Computed values

Formula	Symmetry	System	Functional	Result
Al2Sc4YN7	I4mm	-2.4% biaxial strain in the (100) plane	DFT (PBE)	energy difference ΔE with respect to the unstrained lattice 18.20 meV per atom; average in-plane stress (tensile positive) -11.00 GPa
GaIn7P4As4	Pmm2	+1.6% biaxial strain in the (001) plane, other dimensions held	DFT (PBE)	energy difference ΔE with respect to the unstrained lattice 5.001 meV per atom; average in-plane stress (tensile positive) 1.796 GPa
Ti2ZrSr3O9	P-3m1	-3% uniaxial strain along [0001]	rigid-ion Morse (force field)	energy difference ΔE with respect to the unstrained lattice 9.487 meV per atom; axial stress under uniaxial loading (tensile positive) -7.922 GPa
rutile GeO2	P42/mnm	+1% uniaxial strain along [100]	MACE-MPA-0 (machine-learned potential)	energy difference ΔE with respect to the unstrained lattice 0.570 meV per atom; axial stress under uniaxial loading (tensile positive) 1.855 GPa
cubic CsPbF3	Pm-3m	-1% biaxial strain in the (001) plane	DFT (PBE)	energy difference ΔE with respect to the unstrained lattice 1.800 meV per atom; average in-plane stress (tensile positive) -0.943 GPa
AlCuAg	Imm2	+3% uniaxial strain along [001]	MACE-MPA-0 (machine-learned potential)	energy difference ΔE with respect to the unstrained lattice 1.278 meV per atom; axial stress under uniaxial loading (tensile positive) 0.857 GPa
Sr2TiRuO6	I4/m	-1.2% biaxial strain in the (001) plane	SevenNet-0 (machine-learned potential)	energy difference ΔE with respect to the unstrained lattice 2.611 meV per atom; average in-plane stress (tensile positive) -2.874 GPa
HfSiC2	P63mc	-0.8% biaxial strain in the (0001) plane	SevenNet-0 (machine-learned potential)	energy difference ΔE with respect to the unstrained lattice 1.515 meV per atom; average in-plane stress (tensile positive) -2.398 GPa